DFT results

B2 thorium monoselenide | r2SCAN | ρ<sub>ph</sub>(300 K) along the best-conducting direction (r2SCAN) 5.75 μΩ cm | ρ<sub>max</sub>/ρ<sub>min</sub> over crystal directions in r2SCAN 1 | electrical resistivity due to phonon scattering at 77 K, calculated with Ziman's formula and the r2SCAN functional 1.03 μΩ cm | r2SCAN phonon-limited TCR at 300 K 0.35 % per K | Drude relaxation time at 300 K 35.7 fs | plasma energy ħω_p (r2SCAN) 4.88 eV
BaIr<sub>2</sub>Al<sub>9</sub> (P6/mmm, no. 191) | r2SCAN | ρ<sub>ph</sub>(300 K) along the best-conducting direction (r2SCAN) 13.93 μΩ cm | ρ<sub>max</sub>/ρ<sub>min</sub> over crystal directions in r2SCAN 2.02 | electrical resistivity due to phonon scattering at 77 K, calculated with Ziman's formula and the r2SCAN functional 3.10 μΩ cm | r2SCAN phonon-limited TCR at 300 K 0.37 % per K | Drude mean free time of electrons at 300 K from the r2SCAN functional 22.0 fs | plasma energy ħω_p (r2SCAN) 3.25 eV
Li<sub>2</sub>MgAl (F-43m, no. 216) | r2SCAN | ρ<sub>ph</sub>(300 K) along the best-conducting direction (r2SCAN) 7.77 μΩ cm | ρ<sub>max</sub>/ρ<sub>min</sub> over crystal directions in r2SCAN 1 | electrical resistivity due to phonon scattering at 77 K, calculated with Ziman's formula and the r2SCAN functional 0.86 μΩ cm | r2SCAN phonon-limited TCR at 300 K 0.39 % per K | Drude mean free time of electrons at 300 K from the r2SCAN functional 15.8 fs | plasma energy ħω_p (r2SCAN) 6.31 eV